DFT results

Q: What does AMSET without the carriers' screening of phonons (r²SCAN's bands fitted to HSE06's, with spin-orbit coupling) give for AlSb (F4̄3m)?
A: The S (AMSET, n_e = 10¹⁹ cm⁻³, T = 900 K) is -481 uV/K and the electron POP scattering rate at 900 K (undoped crystal) is 37.1 per ps.